{"compound": "Au2Ag2La", "space_group": "Immm", "method": "r²SCAN+SOC", "density of states within about 0.4 eV of the Fermi energy [states/eV per atom]": 0.407}